DFT results

Formula & Case & Method & Remark & Result \\
\hline
adsorbed AlH(CH$_3$)$_2$ on the Al-terminated (100) surface of RuAl at a preadsorbed Al coverage of 14.9 atoms nm⁻² & surface cell area 1.07 nm² & rev-vdW-DF2 & this method missed its lab check on clean surfaces; the layer is metastable & adsorbate binding energy (negative = attractive) -1.46 eV; change in E$_{ads}$ with respect to the pristine surface (positive = less strongly bound) 0.53 eV \\
PH$_3$ on AlN(10$\bar{1}$0) with each top-layer Al capped by one F and each top-layer N by one H & molecular adsorbate, areal density 1.08 nm⁻² & RPBE-D3//r2SCAN+rVV10 & not checked against measurements & electronic adsorption energy ΔE$_{ads}$, exothermic negative -0.35 eV \\
MeOH adsorbed on Ge(111), with one H on each top Ge atom & molecular adsorbate, areal density 0.80 nm⁻² & r2SCAN+rVV10 & not checked against measurements & electronic adsorption energy ΔE$_{ads}$, exothermic negative -0.21 eV \\
Al(CH$_2$CHCH$_2$)(C$_2$H$_5$)$_2$ adsorbed on the (10$\bar{1}$1) facet of Ni$_2$Al$_3$ with Al as the terminating layer & - & RPBE//rev-vdW-DF2 & the same calculation in rev-vdW-DF2 missed its lab check & adsorbate binding energy (negative = attractive) -0.99 eV; energy of formation from Al(s), CH$_4$(g) and H$_2$(g) 5.95 eV \\
Ru(cod)(CO)3 adsorbed on Ru(0001) precovered with 7.5 CO per nm² & 1.59 nm² cell, cod: 1,5-cyclooctadiene & rev-vdW-DF2 & this method missed its lab check on clean surfaces; a ligand is bound by another atom than usual & adsorbate binding energy (negative = attractive) -3.63 eV; change in E$_{ads}$ with respect to the pristine surface (positive = less strongly bound) 0.48 eV \\
MoOCl3 adsorbed on Mo(110) precovered with 10.7 O per nm² & 1.12 nm² cell & rev-vdW-DF2 & this method missed its lab check on clean surfaces; the layer rearranges into a higher form than its reference, and a lower one may exist; an adsorbed state may be short-lived; it may split as it lands; a ligand has nearly left the adsorbed molecule; the layer has a lower arrangement that the search missed & adsorbate binding energy (negative = attractive) -3.18 eV; change in E$_{ads}$ with respect to the pristine surface (positive = less strongly bound) 2.19 eV \\
Zn(C2H5)(acac) adsorbed on Pt(111) & acac: acetylacetonate & r2SCAN+rVV10//rev-vdW-DF2 & the same calculation in rev-vdW-DF2 missed its lab check; a bond is so stretched that an adsorbate may be little more than its pieces; a pose with a barely broken bond is lower; some starts fell apart, so it may be short-lived & adsorbate binding energy (negative = attractive) -3.24 eV; formation energy (reference phases: Zn(s), CH$_4$(g), H$_2$O(g), H$_2$(g)) 4.63 eV \\
HCOOH adsorbed on aminated monoclinic HfO2(001), with 3.8 bridging NH2 and 3.8 bridging OH per nm² & coverage 0.95 per nm², intact & ωB97M-V//r2SCAN+rVV10 & not checked against measurements; the surface is metastable, as it has a lower form; at best metastable, as a reacted form is lower in r2SCAN+rVV10 & electronic adsorption energy ΔE$_{ads}$, exothermic negative -0.94 eV \\
AlH3(N(CH3)3) adsorbed on Al-terminated γ-TiAl(110) precovered with 7.3 Br per nm² & surface cell area 1.37 nm² & r2SCAN+rVV10//rev-vdW-DF2 & the same calculation in rev-vdW-DF2 missed its lab check on clean surfaces; the surface itself rearranges; the layer rearranges into a lower form than its reference; an adsorbed state may be short-lived; it may split as it lands; the layer has a lower arrangement that the search missed; may include a further rebuilding of the surface; the slab's lower magnetic state isn't used & adsorbate binding energy (negative = attractive) -2.26 eV; change in E$_{ads}$ with respect to the pristine surface (positive = less strongly bound) -0.09 eV \\
SiH2I2 adsorbed on bare GaN(10-10) & coverage 1.01 per nm², intact & HSE06-D3//r2SCAN+rVV10 & not checked against measurements; at best metastable, as a reacted form is lower in r2SCAN+rVV10 & electronic adsorption energy ΔE$_{ads}$, exothermic negative -1.32 eV \\
BH$_2$F adsorbate on Rh(100) & - & rev-vdW-DF2 & this method missed its lab check; some starts fell apart, so it may be short-lived & adsorbate binding energy (negative = attractive) -0.10 eV; ΔE$_f$ (vs. BH$_3$(g), HF(g), H$_2$(g)) -1.52 eV \\
WCl$_5$/Si(111):Cl, with each top-layer Si bonded to a single Cl & molecular adsorbate, areal density 0.87 nm⁻² & rev-vdW-DF2//r2SCAN+rVV10 & not checked against measurements & electronic adsorption energy ΔE$_{ads}$, exothermic negative -0.33 eV \\
AsH3 adsorbed on bare β-Si3N4(0001) & coverage 0.67 per nm², intact & r2SCAN+rVV10 in VASP & not checked against measurements; the surface is metastable, as it has a lower form; at best metastable, as a reacted form is lower in r2SCAN+rVV10 & electronic adsorption energy ΔE$_{ads}$, exothermic negative -1.58 eV \\
Al(CH$_3$)$_3$* on Al-terminated Al$_3$Ti(110) precovered by CH$_3$* at 8.6 nm⁻² & surface cell area 1.4 nm² & RPBE//rev-vdW-DF2 & the same calculation in rev-vdW-DF2 missed its lab check on clean surfaces; the surface itself rearranges; the layer rearranges into a lower form than its reference; an adsorbed state may be short-lived; it may split as it lands; the layer has a lower arrangement that the search missed; the layer is metastable & adsorbate binding energy (negative = attractive) 0.14 eV \\
SiHMe3 adsorbed on fluorinated bixbyite In2O3(111), with 3.4 bridging F per nm² & molecular adsorbate, areal density 0.56 nm⁻² & RPBE-D3//r2SCAN+rVV10 & not checked against measurements; at best metastable, as a reacted form is lower in r2SCAN+rVV10 & electronic adsorption energy ΔE$_{ads}$, exothermic negative -0.70 eV \\
MoI$_4$ on Si-terminated tetragonal MoSi$_2$(112) with 6.5 CH$_3$ nm⁻² preadsorbed & surface cell area 1.24 nm² & RPBE//rev-vdW-DF2 & the same calculation in rev-vdW-DF2 missed its lab check on clean surfaces; the surface itself rearranges; the layer has a lower arrangement that the search missed; may include a further rebuilding of the surface & adsorbate binding energy (negative = attractive) 0.18 eV \\
Cl2 adsorbed on fluorinated anatase TiO2(101), with 5.2 terminal F and 5.2 bridging F per nm² & coverage 0.86 per nm², intact & r2SCAN+rVV10 in VASP & not checked against measurements & electronic adsorption energy ΔE$_{ads}$, exothermic negative -0.26 eV \\
CH$_3$OH adsorbed on the TiSi$_2$ (131) facet terminated by silicon and titanium (C54 structure, a axis shortest, c axis longest) & - & optB88-vdW//rev-vdW-DF2 & the same calculation in rev-vdW-DF2 missed its lab check & adsorbate binding energy (negative = attractive) -1.36 eV; ΔE$_f$ (vs. CH$_4$(g), H$_2$O(g), H$_2$(g)) -0.21 eV \\
Si2H6 adsorbed on fluorinated β-Ga2O3(010), with 2.9 terminal F and 8.7 bridging F per nm² & coverage 0.73 per nm², intact & r2SCAN+rVV10 & not checked against measurements; the surface is metastable, as it has a lower form; at best metastable, as a reacted form is lower in r2SCAN+rVV10 & electronic adsorption energy ΔE$_{ads}$, exothermic negative -0.93 eV \\
NH$_2$ on the Cu(100) surface with a c(2×2) layer of Cl adatoms at fourfold hollow sites, 0.5 ML & molecular adsorbate, areal density 0.99 nm⁻² & RPBE & not checked against measurements; a bond of the surface opens & electronic adsorption energy ΔE$_{ads}$, exothermic negative -0.81 eV \\
BMe3 adsorbed on bare monoclinic ZrO2(-111) & molecular adsorbate, areal density 0.75 nm⁻² & r2SCAN+rVV10 & not checked against measurements & electronic adsorption energy ΔE$_{ads}$, exothermic negative -1.39 eV \\
atomic I adsorbed on δ-Ni$_2$Si(100) (indexed with b < a < c, Ni termination) pre-dosed to 13.4 Si per nm² & surface cell area 1.05 nm² & optB88-vdW//rev-vdW-DF2 & the same calculation in rev-vdW-DF2 missed its lab check on clean surfaces; the surface itself rearranges & adsorbate binding energy (negative = attractive) -2.78 eV; change in E$_{ads}$ with respect to the pristine surface (positive = less strongly bound) 0.29 eV \\
single Cl atom on CoSi(100) (Co/Si termination) with 6.8 preadsorbed CH$_3$ per nm² & surface cell area 1.17 nm² & r2SCAN+rVV10//rev-vdW-DF2 & the same calculation in rev-vdW-DF2 missed its lab check on clean surfaces; the slab's lower magnetic state isn't used & adsorbate binding energy (negative = attractive) -3.08 eV; change in E$_{ads}$ with respect to the pristine surface (positive = less strongly bound) 0.46 eV \\
fluorinated wz-ZnO(10$\bar{1}$0) (11.9 F/nm²) with adsorbed AsH$_3$ & molecular adsorbate, areal density 0.75 nm⁻² & ωB97M-V//r2SCAN+rVV10 & not checked against measurements; the surface is metastable, as it has a lower form & electronic adsorption energy ΔE$_{ads}$, exothermic negative -0.50 eV \\
Al(CH$_3$)$_2$Cl adsorbed on the (100) facet of NiAl with Al as the terminating layer & - & rev-vdW-DF2 & this method missed its lab check & adsorbate binding energy (negative = attractive) -1.97 eV; formation energy (reference phases: Al(s), CH$_4$(g), HCl(g), H$_2$(g)) -1.83 eV \\
AlH2(hfac) adsorbed on Al/Cu-terminated η2-CuAl(001) (axes b < c < a) & hfac: hexafluoroacetylacetonate & rev-vdW-DF2 & this method missed its lab check & adsorbate binding energy (negative = attractive) -3.37 eV; formation energy E$_f$ with respect to solid aluminum and gaseous H$_2$O, CH$_4$, HF and H$_2$ 5.41 eV \\
NH-precovered Ir(111) (7.8 NH per nm²) with adsorbed (CH3)2NNH2 & surface cell area 1.03 nm² & rev-vdW-DF2 & this method missed its lab check on clean surfaces; the layer has a lower arrangement that the search missed & adsorbate binding energy (negative = attractive) -0.77 eV \\